compound, space group, system, method, change of the net moment by a vacancy [μB]
Cu₂HgSe₃, "Cc, no. 9", V(Se)× defect, r²SCAN+rVV10, 0.00